Calculated properties

Compound; System; Theory; Result
α-Al2O3; C_O-Cu_i pair, charge +1, spin 1, about C1 symmetry; HSE; "spin population summed over all Al atoms 0.14 electrons; spin population summed over all C atoms 0.92 electrons; spin population summed over all Cu atoms 0.54 electrons; spin population summed over all O atoms 0.41 electrons"
w-AlN; Ga_Al-Li_Al pair, charge +1, spin 3/2, about Cs symmetry; r2SCAN on HSE06 geometries; "spin population summed over all Al atoms -0.01 electrons; spin population summed over all Ga atoms 0.00 electrons; spin population summed over all Li atoms 0.12 electrons; spin population summed over all N atoms 2.89 electrons"